Computed values

Mn₇Si₂B₆(010) slab (space group #65) by r²SCAN -> surface formation energy 2.1 J m⁻²
YTiNbO₆ (space group #14) by DD-r2SCANH with spin-orbit coupling -> calculated bandgap energy 5.6 eV
SrLa2Se4 (space group I-42d), (112) surface by r²SCAN -> surface formation energy 0.6 J m⁻²
Ba2La3As2S3 (space group I4/mmm) by r²SCAN -> shear modulus G 35 GPa, Young modulus 88 GPa
LiRhAl₂ (space group #164) by r²SCAN -> D_calc 4.52 g cm⁻³, cohesive energy 4.19 eV/atom, electronic DOS g(E_F) 0.435 per eV per atom
TaW5TcO21 (space group P1) by r²SCAN -> volume 14 Å^3/atom
U₃V₂O₁₁(SeO₄)₃(100) slab (space group #5) by r2SCAN+rVV10 -> ionisation potential from a semi-local functional 7.42 eV, EA (semi-local DFT) 5.16 eV
Sr₃InGa₃O₆(AsO₄)₂ (space group #150) by PBEsol -> volume 14 Å^3/atom
Rb₈Zn₁₁GeS₁₆ (space group #5), substitutional Li on the Zn site (LiZn) by derived from HSE06, and from the study of a defect (r2SCAN, against HSE06's band edges, with one trapped carrier's self-interaction removed) -> depth of the dopant acceptor level from the nearest band edge 1.26 eV
Li₈Ba₃Ca₃Si₄N₁₂ (space group #12) by r2SCAN+rVV10 -> formation energy from the elements -1.1 eV/atom
Li₃Ti₃Nb₅Co₈Si₈(100) slab (space group #38), treated as non-magnetic by r²SCAN -> work function φ 3.9 eV
Nb₇C₆ (space group #148) by r²SCAN -> D_calc 7.62 g cm⁻³, energy relative to competing phases 6 meV per atom, cohesive energy 7.67 eV/atom, electronic DOS g(E_F) 0.38 per eV per atom